| Formula | Case | Method | Remark | Log10 of an upper bound on the rate constant in s⁻¹ (300 °C, in 100 Pa of N2) |
|---|---|---|---|---|
| gas-phase reaction CH3CHCHC(CH3)O → CH3CHCHCO + CH3 | - | a collision-limit estimate on r2SCAN-D4//PBE0-D3(BJ) with Lindemann falloff | not checked against measurements | -9.2 |
| gas-phase reaction Al(CH3CH(CH2)CH3)2(CH3O) → Al(CH3CH(CH2)CH3)(CH3CHCH2)(CH3O) + CH3 | - | a collision-limit estimate on ωB97M-V//PBE0-D3(BJ) with Lindemann falloff | not checked against measurements | -11.0 |
| the gas-phase reaction AlH2(iPr-amd) → AlH2 + iPr-amd | iPr-amd: N,N'-diisopropylacetamidinate | a collision-limit estimate on ωB97M-V//PBE0-D3(BJ) with Lindemann falloff | not checked against measurements | -27.5 |
| the gas-phase reaction WBr3 → WBr2 + Br | - | a collision-limit estimate on ωB97M-V//PBE0-D3(BJ) with Lindemann falloff | not checked against measurements; a ground state's spin is unsure | -18.6 |
| gas-phase reaction Si(CH3)3(OCH(CH2N(CH3)2)(CH3)) → Si(CH3)3(OCH(CH2NCH3)(CH3)) + CH3 | - | a collision-limit estimate on ωB97M-V//PBE0-D3(BJ) with Lindemann falloff | not checked against measurements | -9.7 |
| gas-phase reaction Al(CH2CHCH2)Cl2 → AlHCl2 + CH2CCH2 | - | transition-state theory on CCSD(T)//PBE0-D3(BJ) with Lindemann falloff | the same calculation in ωB97M-V missed its lab check on main-group rates; a bond opens before this saddle, over an unknown barrier | -5.2 |
| the gas-phase reaction TiBr4 → TiBr3 + Br | - | a collision-limit estimate on ωB97M(2)//PBE0-D3(BJ) with Lindemann falloff | not checked against measurements | -13.2 |
| the gas-phase reaction CH3C(CH2)NCH2 → CH3CCH2 + CH2N | - | a collision-limit estimate on ωB97M-V//PBE0-D3(BJ) with Lindemann falloff | not checked against measurements | -13.0 |
| gas-phase reaction Al(N(CH3)2)I2 → AlI2 + N(CH3)2 | - | a collision-limit estimate on PBE0-D3(BJ) with Lindemann falloff | not checked against measurements | -12.3 |
| gas-phase reaction Mo(CH2CHCH2)Cp(CO)2 → Mo(CH2CHCH2)Cp(CO) + CO | - | a collision-limit estimate on PBE0-D3(BJ) with Lindemann falloff | not checked against measurements; a ground state's spin is unsure | -1.7 |
| the gas-phase reaction Al(CH3)2Br → Al(CH3)Br + CH3 | - | a collision-limit estimate on CCSD(T)//PBE0-D3(BJ) with Lindemann falloff | not checked against measurements | -13.3 |
| gas-phase reaction Co(EtCp)2 → Co(cyclo[C(CH2)CHCHCHCH])(EtCp) + CH3 | - | a collision-limit estimate on ωB97M-V//PBE0-D3(BJ) with Lindemann falloff | not checked against measurements; a ground state's spin is unsure | -8.6 |
| the gas-phase reaction Al(C2H5)2(dmap) → Al(C2H5)2 + dmap | dmap: 1-dimethylamino-2-propoxide | a collision-limit estimate on CCSD(T)//PBE0-D3(BJ) with Lindemann falloff | not checked against measurements | -32.2 |
| the gas-phase reaction CH3CHNC(CH3)NC(CH2)CH3 → CH3C(CH2)NCCH3 + CH3CHN | - | a collision-limit estimate on ωB97M(2)//PBE0-D3(BJ) with Lindemann falloff | not checked against measurements | -10.1 |
| gas-phase reaction AlH2Cl → AlHCl + H | - | a collision-limit estimate on r2SCAN-D4//PBE0-D3(BJ) with Lindemann falloff | not checked against measurements | -18.2 |
| gas-phase reaction Rh(cod)Cp → RhCp + cod | cod: 1,5-cyclooctadiene | a collision-limit estimate on PBE0-D3(BJ) with Lindemann falloff | not checked against measurements; the products need a change of spin | -11.9 |